r2SCAN+rVV10 run on amorphous SiO2 with 4.1 OH per nm², reaction O-[C3H9Si]* + CoCp2 → O-Co(C5H5)* + [C3H9Si]C5H5 (CoCp2 = bis(cyclopentadienyl)cobalt) at a full inhibitor layer of (dimethylamino)trimethylsilane (bound by SiMe3(NMe2) + H* → SiC3H9* + C2H7N; 2.8 per nm²), 1.45 nm² cell (remark: not checked against measurements; from a constrained structure, not a true saddle; one patch of a glass that a learned potential made; the slab has a lower form) finished: saddle-point energy relative to the isolated reactants = 3.02 eV, activation barrier relative to the adsorbed state = 3.54 eV
optB88-vdW//r2SCAN+rVV10 run on pristine W(110), reaction LaCp3 → C15H14La* + H* (by C-H scission; LaCp3 = tris(cyclopentadienyl)lanthanum), in-plane cell area 1.13 nm² (remark: r2SCAN+rVV10 missed its lab check on barriers; crowded by its periodic images) finished: saddle-point energy relative to the isolated reactants = -2.70 eV
optB88-vdW//r2SCAN+rVV10 run on bare amorphous Al2O3, reaction O-[C4H12NSi]* + MoO2Cl2 → O-MoOCl2(O[C4H12NSi])* at a full inhibitor layer of (dimethylamino)trimethylsilane (bound by SiMe3(NMe2) → SiC4H12N* + CH3*; 0.9 per nm²), 1.11 nm² cell (remark: not checked against measurements; an unconfirmed saddle; one patch of a glass that a learned potential made) finished: saddle-point energy relative to the isolated reactants = 0.97 eV, activation barrier relative to the adsorbed state = 2.74 eV
optB88-vdW//r2SCAN+rVV10 run on bare Ru(0001), reaction Ru(C6H6)(chd) → C12H13Ru* + H* (by C-H scission; Ru(C6H6)(chd) = (benzene)(1,3-cyclohexadiene)ruthenium) at a full inhibitor layer of acetylacetone (enol) (bound by Hacac → C5H7O2* + ½ H2; 2.5 per nm²), less one molecule per cell,, 1.57 nm² cell (remark: not checked against measurements; a spectator ligand has slipped on or left its metal) finished: saddle-point energy relative to the isolated reactants = 0.04 eV, activation barrier relative to the adsorbed state = 1.03 eV, shift of the transition-state energy by the inhibitor, inhibited less uninhibited surface, each at its best site = 2.50 eV
optB88-vdW//r2SCAN+rVV10 run on amorphous Ta2O5 surface bearing 4.7 OH groups per nm², reaction Ru(tmm)(CO)3 → Ru(tmm)(CO)2* + CO (Ru(tmm)(CO)3 = tricarbonyl(trimethylenemethane)ruthenium) at a full inhibitor layer of trimethoxy(propyl)silane (bound by Si(nPr)(OMe)3 + H* → SiC5H13O2* + CH4O; 1.6 per nm²), in-plane cell area 1.27 nm² (remark: not checked against measurements; an unconfirmed saddle; one patch of a glass that a learned potential made; the slab has a lower form) finished: saddle-point energy relative to the isolated reactants = 0.73 eV, activation barrier relative to the adsorbed state = 1.62 eV, shift of the transition-state energy by the inhibitor, inhibited less uninhibited surface, each at its best site = 0.18 eV
optB88-vdW//r2SCAN+rVV10 run on bare TiN(100), reaction [C2H3O2]* + Mo(cht)(CO)3 → [C2H3O2]Mo(cht)(CO)2* + CO (Mo(cht)(CO)3 = tricarbonyl(cycloheptatriene)molybdenum) at a full inhibitor layer of acetic acid (bound by AcOH → C2H3O2* + ½ H2; 5.6 per nm²), less one molecule per cell,, 1.78 nm² cell (remark: not checked against measurements; a spectator ligand has slipped on or left its metal; an unconfirmed saddle) finished: saddle-point energy relative to the isolated reactants = 1.26 eV, activation barrier relative to the adsorbed state = 2.52 eV
r2SCAN+rVV10 run on Si(100)-(2×1), with one H on each dimer atom, reaction Si-H* + MoO2Cl2 → Si-MoO2Cl* + HCl at a full inhibitor layer of butylphosphonic acid (bound by BuPO3H2 + H* → PC4H10O3* + H2; 5.1 per nm²), less one molecule per cell,, 1.18 nm² cell (remark: not checked against measurements; a higher saddle may lie on the way; from a constrained structure, not a true saddle; the true top may be higher) finished: saddle-point energy relative to the isolated reactants = 1.89 eV, activation barrier relative to the adsorbed state = 2.84 eV, shift of the transition-state energy by the inhibitor, inhibited less uninhibited surface, each at its best site = 1.24 eV
rev-vdW-DF2//r2SCAN+rVV10 run on a-Si3N4 surface bearing 4.3 NH2 groups and 4.3 NH groups per nm², reaction Mo(MeCp)(CO)2(NO) → Mo(MeCp)(CO)(NO)* + CO (Mo(MeCp)(CO)2(NO) = dicarbonyl(methylcyclopentadienyl)(nitrosyl)molybdenum) at a full inhibitor layer of acetic acid (bound by AcOH + NH2* → C2H3O2* + NH3; 4.3 per nm²), less one molecule per cell,, in-plane cell area 1.16 nm² (remark: not checked against measurements; its edge-sharing tetrahedra may be unusually reactive; one patch of a glass that a learned potential made; the slab has a lower form) finished: saddle-point energy relative to the isolated reactants = 1.17 eV, activation barrier relative to the adsorbed state = 1.89 eV, shift of the transition-state energy by the inhibitor, inhibited less uninhibited surface, each at its best site = 0.64 eV, final-state energy with products adsorbed, relative to reactants at infinite separation = 0.72 eV, reaction energy including product desorption, relative to the separated reactants = 0.86 eV
rev-vdW-DF2//r2SCAN+rVV10 run on disordered RuO2 layer on Ru(0001), with 3.8 OH per nm² (a model of ruthenium's native oxide), reaction O-H* + HfCl4 → O-HfCl3* + HCl at a full inhibitor layer of acetylacetone (enol) (bound by Hacac + OH* → C5H7O2* + H2O; 2.5 per nm²), 1.57 nm² cell (remark: not checked against measurements; from a constrained structure, not a true saddle; its electronic state is in doubt; one patch of a glass that a learned potential made; the true top may be higher) finished: saddle-point energy relative to the isolated reactants = -0.80 eV, activation barrier relative to the adsorbed state = 0.63 eV, shift of the transition-state energy by the inhibitor, inhibited less uninhibited surface, each at its best site = -0.14 eV
r2SCAN on r2SCAN+rVV10 geometries run on silicon (amorphous, hydrogenated, 10 at.% H, cell formula H12Si108), reaction Si-Si + H2O → Si-OH + H-Si of one molecule with one Si-Si bond, at one representative 2.35 Å bond, attacked Si coordinated to 4 Si, leaving Si coordinated to 4 Si at 98°, 100° and 102° to that bond (remark: barely checked against measurements; a learned potential made the glass; other bonds change too; some cells of the glass have a lower form; probably about 0.2 eV too low, to judge by coupled cluster on molecules; the highest of 3 saddles) finished: transition state energy ETS (referenced to the free gas and pristine glass) = 2.22 eV
r2SCAN+rVV10 run on amorphous Si2N2O (1.7 NH2/nm², 3.4 OH/nm², 3.4 NH/nm²), reaction O-[C3H9Si]* + HfCl4 → O-HfCl3* + [C3H9Si]Cl at a full inhibitor layer of (dimethylamino)trimethylsilane (bound by SiMe3(NMe2) + H* → SiC3H9* + C2H7N; 2.5 per nm²), less one molecule per cell,, in-plane cell area 1.18 nm² (remark: not checked against measurements; its edge-sharing tetrahedra may be unusually reactive; one patch of a glass that a learned potential made; the slab has a lower form) finished: saddle-point energy relative to the isolated reactants = 0.54 eV, activation barrier relative to the adsorbed state = 1.68 eV, final-state energy with products adsorbed, relative to reactants at infinite separation = -0.76 eV, reaction energy including product desorption, relative to the separated reactants = -0.29 eV
r2SCAN on r2SCAN+rVV10 geometries run on organosilicate glass (SiCOH) with one methyl group to three Si (modelled as Si30C10O55H30), reaction Si-CH3 + H2O → Si-OH + CH4 of one molecule with one Si-CH3 bond, mean over 3 typical bonds (remark: barely checked against measurements; the glass is a bond-switching model; probably about 0.2 eV too low, to judge by coupled cluster on molecules) finished: transition state energy ETS (referenced to the free gas and pristine glass) = 1.88 eV, barrier height from the molecule's lowest-energy configuration adjacent to the bond = 2.16 eV
rev-vdW-DF2//r2SCAN+rVV10 run on Cu2O(100) with 5.6×10¹⁴ cm⁻² bridging OH (copper native oxide model), reaction O-H* + Ru(tmm)(CO)3 → O-Ru(CO)3(tmm·H)* (Ru(tmm)(CO)3 = tricarbonyl(trimethylenemethane)ruthenium) at a full inhibitor layer of bis(dimethylamino)dimethylsilane (bound by SiMe2(NMe2)2 + H* → SiC4H12N* + C2H7N; 1.4 per nm²), less one molecule per cell,, in-plane cell area 1.43 nm² (remark: not checked against measurements) finished: saddle-point energy relative to the isolated reactants = 0.31 eV, activation barrier relative to the adsorbed state = 0.88 eV, shift of the transition-state energy by the inhibitor, inhibited less uninhibited surface, each at its best site = -0.09 eV, final-state energy with products adsorbed, relative to reactants at infinite separation = -0.18 eV
r2SCAN+rVV10 run on pristine Mo(110), reaction [C5H7O2]* + Ru(EtCp)2 → EtCp* + [C5H7O2]Ru(EtCp)* (Ru(EtCp)2 = bis(ethylcyclopentadienyl)ruthenium) at a full inhibitor layer of acetylacetone (enol) (bound by Hacac → C5H7O2* + ½ H2; 3.3 per nm²), in-plane cell area 1.54 nm² (remark: not checked against measurements; from a constrained structure, not a true saddle) finished: saddle-point energy relative to the isolated reactants = 4.89 eV, activation barrier relative to the adsorbed state = 5.57 eV
r2SCAN on r2SCAN+rVV10 geometries run on amorphous-phase Zr2Al2O7, reaction Al-O + NH3 → Al-NH2 + H-O of one molecule with one Al-O bond, attack at Al 4-fold coordinated by O, leaving O linked to 2 Al and 1 Zr at 112° and 135° to the reacting bond, one 1.79 Å bond chosen for low product energy (remark: barely checked against measurements; a learned potential made the glass; other bonds change too; probably about 0.2 eV too low, to judge by coupled cluster on molecules; the search is unsure in glasses with a metal; the attacked bond doesn't fully break) finished: transition state energy ETS (referenced to the free gas and pristine glass) = 2.27 eV
r2SCAN on r2SCAN+rVV10 geometries run on porous organosilicate glass (SiCOH) with a CH3:Si ratio of 2:3 (Si27C18O45H54 model), reaction Si-O + H2O → Si-OH + H-O of one molecule with one Si-O bond, attack at the Si of one SiO3C1 unit, 1.63 Å bond taken as typical, leaving O shared by 2 Si with a bridging angle of 134° (remark: barely checked against measurements; the glass is a bond-switching model; probably about 0.2 eV too low, to judge by coupled cluster on molecules) finished: transition state energy ETS (referenced to the free gas and pristine glass) = 1.44 eV, barrier height from the molecule's lowest-energy configuration adjacent to the bond = 1.73 eV
r2SCAN+rVV10 run on amorphous MoO3 with an OH density of 4.1 nm⁻², as a model of native Mo oxide, reaction O-[C3H9Si]* + MoO2Cl2 → O-MoOCl2(O[C3H9Si])* at a full inhibitor layer of (dimethylamino)trimethylsilane (bound by SiMe3(NMe2) + H* → SiC3H9* + C2H7N; 2.7 per nm²), less one molecule per cell,, in-plane cell area 1.46 nm² (remark: not checked against measurements; from a constrained structure, not a true saddle; one patch of a glass that a learned potential made) finished: saddle-point energy relative to the isolated reactants = 1.40 eV, activation barrier relative to the adsorbed state = 2.37 eV
rev-vdW-DF2//r2SCAN+rVV10 run on W native oxide, modeled as a-WO3 with 4.1 OH/nm², reaction [C2H5O]* + MoO2Cl2 → Cl* + [C2H5O]MoO2Cl at a full inhibitor layer of ethanol (bound by EtOH + OH* → C2H5O* + H2O; 3.4 per nm²), less one molecule per cell,, in-plane cell area 1.46 nm² (remark: not checked against measurements; from a constrained structure, not a true saddle; one patch of a glass that a learned potential made; the true top may be higher) finished: saddle-point energy relative to the isolated reactants = 0.49 eV, activation barrier relative to the adsorbed state = 1.05 eV
PBE0-D3(BJ) on r2SCAN+rVV10 geometries run on Si-rich hydrogenated amorphous silicon nitride (a-SiN:H, 13 at.% H, Si52N56H16 supercell), reaction Si-H + HF → Si-F + H2 of one molecule with one Si-H bond, one representative 1.48 Å bond, attacked Si coordinated by 1 H and 3 N, leaving H by 1 Si (remark: barely checked against measurements; the glass is a bond-switching model; probably about 0.2 eV too low, to judge by coupled cluster on molecules) finished: transition state energy ETS (referenced to the free gas and pristine glass) = 1.37 eV, barrier height from the molecule's lowest-energy configuration adjacent to the bond = 1.77 eV
r2SCAN+rVV10 run on pristine Cu(111), reaction [C6H5N]H* + RuO4 → [C6H5N]ORuO2(OH)* at a full inhibitor layer of aniline (bound by aniline → C6H6N* + ½ H2; 5.4 per nm²), in-plane cell area 1.48 nm² (remark: not checked against measurements) finished: saddle-point energy relative to the isolated reactants = 0.08 eV, activation barrier relative to the adsorbed state = 0.72 eV, final-state energy with products adsorbed, relative to reactants at infinite separation = -1.51 eV
PBE0-D3(BJ) on r2SCAN+rVV10 geometries run on amorphous-phase Na2Si2O5, reaction Si-O + H2O → Si-OH + H-O of one molecule with one Si-O bond, search over bonds of this kind, lowest result (remark: barely checked against measurements; a learned potential made the glass; probably about 0.2 eV too low, to judge by coupled cluster on molecules; the search is unsure in glasses with a metal; the attacked bond doesn't fully break) finished: transition state energy ETS (referenced to the free gas and pristine glass) = 0.08 eV
HSE06-D3(BJ)//r2SCAN+rVV10 run on amorphous HfO2 surface bearing 6.7 OH groups per nm², reaction O-H* + HfCp2Me2 → O-Hf(C5H5)Me2* + CpH (HfCp2Me2 = bis(cyclopentadienyl)dimethylhafnium) at a full inhibitor layer of trimethoxy(propyl)silane (bound by Si(nPr)(OMe)3 + H* → SiC5H13O2* + CH4O; 2.5 per nm²), in-plane cell area 1.19 nm² (remark: not checked against measurements; from a constrained structure, not a true saddle; one patch of a glass that a learned potential made; other bonds change too) finished: saddle-point energy relative to the isolated reactants = 3.20 eV, activation barrier relative to the adsorbed state = 3.93 eV, shift of the transition-state energy by the inhibitor, inhibited less uninhibited surface, each at its best site = 3.33 eV
rev-vdW-DF2 on r2SCAN+rVV10 geometries run on amorphous-phase InGaZnO4, reaction Ga-O + H2 → Ga-H + H-O of one molecule with one Ga-O bond, mean from a sample of 3 typical bonds (remark: barely checked against measurements; a learned potential made the glass; probably about 0.2 eV too low, to judge by coupled cluster on molecules; the search is unsure in glasses with a metal; reducing the cations instead may be far more favourable; at some sites the attacked bond doesn't fully break) finished: transition state energy ETS (referenced to the free gas and pristine glass) = 2.13 eV
optB88-vdW//r2SCAN+rVV10 run on pristine Co(0001), reaction MoOCl4 → MoCl4* + O*, in-plane cell area 0.84 nm² (remark: r2SCAN+rVV10 missed its lab check on barriers; other bonds change too; the path was followed in a higher electronic state) finished: saddle-point energy relative to the isolated reactants = -2.82 eV